Calculated properties

1. ordered AlP0.5Sb0.5 (110) (I-42d), 8.2 Å film: HSE06 calculated direct gap Eg,dir 1.833 eV